Within r2SCAN meta-GGA, PdCo3GeSi3 in #146 (remark: doubtful: it includes the strain energy of another functional's geometry) is found to have a formation energy of -0.27 eV per atom.

Ca3NdMn4O12 in #6 was studied in PBE+U, where its formation energy equals -2.64 eV per atom.